Simulation summary

* TiVRe₂ in Fm-3m: r²SCAN, Reuss's bound at 300 K r2SCAN Reuss-averaged bulk modulus at 300 K 266 GPa